First-principles data

hexagonal TaW<sub>2</sub>MoP<sub>4</sub> [P-6m2, #187]; WC (remark: doubtful: it includes the strain energy of another functional's geometry); enthalpy of formation: -0.67 eV atom⁻¹
monoclinic Sc<sub>2</sub>Ti<sub>2</sub>O<sub>7</sub> [C2/m, #12]; DFT-r2SCAN; enthalpy of formation: -3.60 eV atom⁻¹
MgAgP [P4/nmm]; DFT-PBEsol; enthalpy of formation: -0.31 eV atom⁻¹
rhombohedral RbAlIn<sub>2</sub>I<sub>6</sub> [R3, #146]; MACE-MPA-0 (machine-learned potential); enthalpy of formation: -0.85 eV atom⁻¹
Pb2Sn2SeS2Te [Pmmm]; optB86b-vdW; enthalpy of formation: -0.50 eV atom⁻¹
Zr2TiSiO8 [C222]; DFT-PBEsol; enthalpy of formation: -3.11 eV atom⁻¹
orthorhombic Mo<sub>3</sub>Al<sub>5</sub> [Fmm2, #42]; DFT-r2SCAN; enthalpy of formation: -0.17 eV atom⁻¹
Ru2CuAl [Fm-3m]; OFR2; enthalpy of formation: -0.07 eV atom⁻¹
Na2GaI3 [Immm]; DFT-r2SCAN; enthalpy of formation: -1.20 eV atom⁻¹
tetragonal Sc<sub>4</sub>HfTaCo<sub>6</sub> [I4/mmm, #139]; DFT-HSE06; enthalpy of formation: -0.49 eV atom⁻¹
trigonal NiCu<sub>3</sub>In<sub>2</sub> [P-3m1, #164]; DFT-r2SCAN; enthalpy of formation: 0.00 eV atom⁻¹
orthorhombic ScHfZr<sub>2</sub> [Cmmm, #65]; DFT-HSE06 (remark: doubtful: it includes the strain energy of another functional's geometry); enthalpy of formation: 0.11 eV atom⁻¹
rhombohedral Y<sub>2</sub>OH<sub>4</sub> [R-3m, #166]; DFT-r2SCAN; enthalpy of formation: -1.40 eV atom⁻¹
tetragonal Hf<sub>3</sub>Sc<sub>3</sub>Ru<sub>4</sub>Ga<sub>2</sub> [I4/mmm, #139]; OFR2; enthalpy of formation: -0.69 eV atom⁻¹
cubic HfAuNiZn [F-43m, #216]; SCAN; enthalpy of formation: -0.46 eV atom⁻¹
monoclinic HgZn<sub>4</sub>SeTe<sub>4</sub> [Cm, #8]; PBEsol+D3(BJ) (remark: doubtful: it includes the strain energy of another functional's geometry); enthalpy of formation: -0.29 eV atom⁻¹
tetragonal CuGa<sub>3</sub>Sb<sub>2</sub>Te<sub>2</sub> [P-4m2, #115]; DFT-PBEsol; enthalpy of formation: -0.17 eV atom⁻¹
rhombohedral Fe<sub>3</sub>Ag<sub>3</sub>O<sub>4</sub> [R-3m, #166]; DFT-HSE06 (remark: not the ground state); enthalpy of formation: -0.44 eV atom⁻¹
Ti4Ta4SeS3 [I4mm]; r2SCAN+D3(BJ)-ATM; enthalpy of formation: -1.04 eV atom⁻¹
ZrTiCu2Si4 [P4mm]; vdW-DF3-opt2; enthalpy of formation: -0.50 eV atom⁻¹
monoclinic CdHg<sub>3</sub>Se<sub>3</sub>Te [Cm, #8]; MS-B86bl (remark: doubtful: it includes the strain energy of another functional's geometry); enthalpy of formation: -0.25 eV atom⁻¹
hexagonal Ta<sub>2</sub>AlB [P6<sub>3</sub>/mmc, #194]; DFT-HSE06; enthalpy of formation: -0.58 eV atom⁻¹
InAl2BP4 [Amm2]; PET-MAD-S 1.6 (machine-learned potential); enthalpy of formation: -0.32 eV atom⁻¹
trigonal CdSn<sub>2</sub>Se<sub>2</sub>Te [P3m1, #156]; optB86b-vdW (remark: doubtful: it includes the strain energy of another functional's geometry); enthalpy of formation: -0.42 eV atom⁻¹